* La3CP (space group No. 63): HSE12 theoretical band gap 0.00 eV
* Sc3GeN (space group Pm-3m), at 6 GPa: HSE06 hybrid DFT theoretical band gap 0.00 eV
* IrRhSi2 (space group No. 11), +1% biaxial strain in the (010) plane: HSE06 hybrid DFT theoretical band gap 0.00 eV
* C10H12O8 (space group No. 2), at 2 GPa: r2SCAN50 theoretical band gap 7.70 eV
* C2N2S2Se (space group Pnma), at 1.5 GPa: r2SCAN+D3(BJ) theoretical band gap 2.22 eV
* Sn4SSe2Te (space group I-4m2): WC theoretical band gap 0.00 eV
* SbPOCl8 (space group Pnma), at 1.5 GPa: HSE06+D3(BJ) theoretical band gap 3.37 eV
* Mn3AlTe6 (space group No. 6), at 3 GPa: HSE06 hybrid DFT theoretical band gap 0.00 eV